DFT results

Q: What does SevenNet-0 (machine-learned potential) give for a neutral Co-on-Cu antisite defect (Co_Cu) in monoclinic Co2AgCu in #8 (vs. pure elements, 36 atoms/cell)?
A: The defect formation enthalpy ΔHf is 0.35 eV.

Q: What does r²SCAN+SOC give for a neutral Pt-on-Ir antisite in Sc4IrPt2Zn in R-3m (32-atom cell, from the pure elements) (remark: doubtful: it includes the strain energy of another functional's geometry)?
A: The defect formation enthalpy ΔHf is -0.36 eV.

Q: What does vdW-DF give for a neutral Pd-on-Hf antisite defect (Pd_Hf) (14-fold site) in cubic Hf2Pd in #227 (in the hafnium-rich limit, using a cell of 24 atoms) (remark: doubtful: it includes the strain energy of another functional's geometry)?
A: The defect formation enthalpy ΔHf is 0.41 eV.

Task: estimate the DFT (PBEsol) result for a neutral Ru-on-Pt antisite defect (Ru_Pt) in tetragonal Sc3RuPt2 in #123 (vs. pure elements, 24 atoms/cell) (remark: doubtful).
Answer: defect formation enthalpy ΔHf 1.13 eV

Task: estimate the optPBE-vdW result for the neutral P self-interstitial (P_i) in rhombohedral La8AsP3Te4 in #166 (vs. pure elements, 32 atoms/cell) (remark: doubtful: it includes the strain energy of another functional's geometry).
Answer: defect formation enthalpy ΔHf 1.34 eV

Task: estimate the MACE-MPA-0+D3(BJ) (machine-learned potential) result for a neutral Ga vacancy defect (Vac_Ga) (site 2 of 3) in trigonal InGa3Te3S in #156 (vs. pure elements, 32 atoms/cell) (remark: doubtful).
Answer: defect formation enthalpy ΔHf 1.80 eV

Task: estimate the BLYP result for a neutral H vacancy defect (Vac_H) in monoclinic KPO2H2 in #15 (vs. pure elements, 24 atoms/cell) (remark: doubtful: it includes the strain energy of another functional's geometry).
Answer: defect formation enthalpy ΔHf 1.34 eV

Task: estimate the DFT (PBEsol) result for a neutral V vacancy in scheelite-type YVO4 in I41/a (24-atom cell, from the pure elements).
Answer: defect formation enthalpy ΔHf 16.39 eV

Task: estimate the HSE06+D3(BJ) result for a neutral Ta vacancy defect (Vac_Ta) in monoclinic TaPtTe5 in #11 (vs. pure elements, 28 atoms/cell) (remark: doubtful: it includes the strain energy of another functional's geometry).
Answer: defect formation enthalpy ΔHf 3.80 eV

Task: estimate the HSE06 hybrid DFT result for a neutral Bi-on-Zr antisite defect (Bi_Zr) in tetragonal ZrPd6Bi in #123 (vs. pure elements, 32 atoms/cell) (remark: doubtful: it includes the strain energy of another functional's geometry).
Answer: defect formation enthalpy ΔHf 2.64 eV

Q: What does DFT (PBEsol) give for a neutral Al-on-P antisite defect (Al_P) (site 2 of 5) in monoclinic AlB6P5As2 in #8 (vs. pure elements, 42 atoms/cell)?
A: The defect formation enthalpy ΔHf is 1.77 eV.

Q: What does DFT-LDA give for a neutral interstitial C atom (C_i) in monoclinic YAu8Al4 in #12 (vs. pure elements, 26 atoms/cell) (remark: doubtful: it includes the strain energy of another functional's geometry)?
A: The defect formation enthalpy ΔHf is 2.79 eV.

Q: What does OFR2 give for a neutral Al vacancy (site 3 of 3) in GaAl3Sb4 in Cc (32-atom cell, from the pure elements) (remark: doubtful: it includes the strain energy of another functional's geometry)?
A: The defect formation enthalpy ΔHf is 2.83 eV.

Q: What does OFR2 give for a neutral Pd-on-Ta antisite defect (Pd_Ta) in tetragonal Ta2Pd9Au in #123 (vs. pure elements, 24 atoms/cell) (remark: doubtful: it includes the strain energy of another functional's geometry)?
A: The defect formation enthalpy ΔHf is 2.11 eV.

Q: What does DFT (PBEsol) give for the neutral Se self-interstitial (Se_i) in trigonal K3BiAs6Se12 in #147 (vs. pure elements, 44 atoms/cell)?
A: The defect formation enthalpy ΔHf is 0.64 eV.

Task: estimate the r2SCAN meta-GGA result for a neutral Ni vacancy defect (Vac_Ni) (next to 8 Al and 6 Ni) in tetragonal Ni3CuAl2 in #123 (vs. pure elements, 24 atoms/cell).
Answer: defect formation enthalpy ΔHf 1.30 eV